Hf$_{2}$AlN (hafnium aluminum nitride) (R$\bar{3}$m, no. 166), neutral Hf monovacancy, 28-atom supercell by TM => D(E) averaged from about 0.4 eV below to about 0.4 eV above E$_{F}$ 0.337 states/eV per atom
Mn$_{2}$ZnC (manganese zinc carbide) (R3m, no. 160), (11$\bar{2}$0) surface, film 5.6 angstroms in thickness by DFT (PBEsol) => net magnetic moment μ 0.98 Bohr magnetons per atom
Co$_{4}$WMoNb$_{2}$Ta$_{4}$ (Amm2, no. 38) by MACE-MPA-0 (machine-learned potential) => bulk elastic modulus 253 GPa
intermetallic FeCo$_{5}$Ga$_{6}$ (Immm, no. 71), (001) surface, film 18.1 angstroms in thickness by HSE06 hybrid DFT (remark: doubtful: it includes the strain energy of another functional's geometry) => surface energy 1.99 J/m²
Ta$_{2}$Si$_{3}$Ge (Amm2, no. 38) by r2SCAN meta-GGA => average nearest-neighbor distance around Si (CN = 10) 2.710 angstrom
Ga$_{2}$Al$_{3}$As$_{5}$ (gallium aluminum arsenide) (Cm, no. 8), (010) surface, film 8.0 angstroms in thickness by HSE03 => ionization potential 5.58 eV
Zn$_{4}$SeTe$_{2}$S (Cm, no. 8) by DFT (PBEsol) => hole eff. mass (directional harmonic avg.) 0.251 m₀, G$_{Hill}$ 26.13 GPa, E$_{Hill}$ 68.24 GPa, frequency of the highest optical mode at Γ in the computed cell 284.8 cm-1, enthalpy of mixing ΔH$_{mix}$ from the Cm end members Zn$_{4}$SeTe$_{3}$ and Zn$_{4}$SeS$_{3}$ 30.96 meV per atom, VRH Poisson's ratio 0.306
2H-MoSe2 (P63/mmc), Ca substituting for Mo, 25% Ca by DFT-LDA => computed energy gap between occupied and unoccupied states 0.000 eV
intermetallic MgYPt$_{2}$ (P4/mmm, no. 123), (110) surface, film 9.8 angstroms in thickness by r2SCAN meta-GGA => D(E) averaged from about 0.2 eV below to about 0.2 eV above E$_{F}$ 0.367 states/eV per atom
Sn6Ge5Si (P3m1), neutral Sn vacancy (site 6 of 6), 36-atom cell, from the pure elements by DFT (PBEsol) => energy of formation 0.52 eV
CaB$_{2}$S$_{4}$ (Cc, no. 9), neutral antisite B on the S sublattice (site 2 of 4), 42-atom supercell by r2SCAN+D4 => computed energy gap between occupied and unoccupied states 1.245 eV
intermetallic Ni$_{2}$AgAl$_{3}$ (P4/mmm, no. 123), neutral N at an interstitial site, 24-atom simulation cell, with respect to the elemental phases by r2SCAN meta-GGA (remark: doubtful) => energy of formation 1.11 eV
NaLiY$_{2}$F$_{8}$ (sodium lithium yttrium fluoride) (Cmcm, no. 63), neutral native Li interstitial, 24-atom simulation cell, with respect to the elemental phases by DFT-LDA (remark: doubtful: it includes the strain energy of another functional's geometry) => energy of formation 1.03 eV
intermetallic Pt$_{7}$Ag$_{2}$ (P$\bar{3}$1m, no. 162), (0001) surface, film 13.8 angstroms in thickness by r2SCAN+SOC => D(E) averaged from about 0.2 eV below to about 0.2 eV above E$_{F}$ 1.069 states/eV per atom
HfSn2Se6 (R-3), Te substituting for Se, 1 in 24 by HSE06+D3(BJ) => computed width of the largest electronic gap close to E$_{F}$ 0.795 eV, computed energy gap between occupied and unoccupied states 0.795 eV
Ca6AgGa5 (Cmmm) by MACE-MPA-0 (machine-learned potential) => G$_{Hill}$ 25.88 GPa, E$_{Hill}$ 62.03 GPa, VRH Poisson's ratio 0.198, longitudinal sound velocity v$_{l}$ (polycrystalline) 4.217 km s⁻¹, transverse elastic wave velocity in the polycrystal 2.587 km s⁻¹, elastic-constant Debye temperature T$_{D}$ 291.0 K